{"compound": "cubic Y2O3", "space_group": "Ia-3", "system": "Cu on Y's site, charge -1, spin 1/2, on the Y site with 6 O at a mean 2.28 Å, about C1 symmetry, nucleus: Cu with 4 O at 1.96 to 2.13 Å, part of the defect and with the most spin", "method": "HSE", "remark": "transition-metal guests' couplings missed their lab check; the orbital term is left out, and may be large", "⁶³Cu anisotropic hyperfine constant b (A∥ = a + 2b) [MHz]": -276}